| Compound | Space group | Functional | ΔH_mix relative to TiPdSn (F-43m) and ZrPdSn (F-43m) [meV/atom] |
|---|---|---|---|
| ordered Zr0.5Ti0.5PdSn | P-4m2, tetragonal | MACE-MPA-0 (machine-learned potential) | 3.718 |